Simulation summary

1. 6R-tantalum(IV) selenide (R3m, No. 160), -0.5% [112̄0] uniaxial strain: rev-vdW-DF2 near-Fermi-level density of states (DOS, window half-width ≈ 0.2 eV) 0.625 states/eV per atom
2. Fe-Sn compound Fe₅Sn (P4/mmm, No. 123): r2SCAN+rVV10 near-Fermi-level density of states (DOS, window half-width ≈ 0.2 eV) 0.585 states/eV per atom, spin polarisation in the vicinity of the Fermi level -44.22 %, maximum site-projected spin moment 2.934 Bohr magnetons
3. barium iron platinum oxide Ba₂FePtO₆ (Fm3̄m, No. 225), under biaxial strain of +1.6% in the (110) plane, other dimensions fixed: DFT (PBEsol) near-Fermi-level density of states (DOS, window half-width ≈ 0.2 eV) 0.500 states/eV per atom, spin polarisation in the vicinity of the Fermi level -14.45 %, maximum site-projected spin moment 3.521 Bohr magnetons, strain energy E_s 6.258 meV per atom, mean in-plane normal stress in the tension-positive convention 5.042 GPa
4. cobalt nickel germanide CoNi₂Ge₄ (R3̄m, No. 166), in the PdNi₂Ge₄ lattice: r2SCAN meta-GGA near-Fermi-level density of states (DOS, window half-width ≈ 0.2 eV) 0.436 states/eV per atom